First-principles data

Crystal; Symmetry; System; Theory; Result
(301)-oriented orthorhombic Sc6Te2Se surface; Pnma, no. 62; -; r²SCAN+rVV10; work function Φ 3.59 eV
InAsTe3; R3m; -; r²SCAN+rVV10; "density 5.81 g/cc; energy relative to competing phases 61 meV/atom; crystal binding energy relative to isolated atoms 2.78 eV per atom"
(001)-oriented tetragonal YIr4B4 surface; P42/nmc, no. 137; -; RPBE; RPBE E_ads(CH4, molecular) -0.22 eV
orthorhombic TiNb4In; Cmmm, no. 65; -; DFT (r2SCAN); "elongation of the equilibrium crystal shape 1.04; Wulff shape flatness 1.13; percentage of total facet area from the dominant form in the equilibrium morphology 35 %; average surface energy of the equilibrium crystal shape 2.05 J/m2; formation energy of a 5 nm nanoparticle 0.199 eV per atom; equilibrium crystal shape (ECS) sphericity Ψ 0.95"
triclinic Pt3Ge4IrSe4; P1, no. 1; -; r²SCAN+rVV10; K0 143 GPa
triclinic GeNbTe6; P-1, no. 2; -; r²SCAN+rVV10; "density 6.58 g/cc; crystal binding energy relative to isolated atoms 3.47 eV per atom; DOS(EF) 0.276 per eV per atom"
tetragonal TiSn2O6; P-421m, no. 113; -; r²SCAN+rVV10; net spin moment 0.00 μB/atom
orthorhombic VNiGe; Pnma, no. 62; -; DFT (r2SCAN); net spin moment 0.00 μB/atom
ScCd2; Cmcm; -; DFT (r2SCAN); heat of formation -0.21 eV per atom
trigonal SrMg2O3; P-3m1, no. 164; -; r²SCAN, with faces that a learned potential relaxed and DFT didn't; 5 nm particle formation energy from slabs optimized with a machine learning potential rather than DFT -2.726 eV per atom
cubic Mo26Au; Im-3m, no. 229; treated as non-magnetic; DFT (r2SCAN); average volume per atom 15.7 Å³/atom
Cs2InCl5; Pnma; (001) surface, slab: large; the study of adsorption in HSE06 (starting from r²SCAN+rVV10's structures); HSE06 adsorption energy of CO -0.07 eV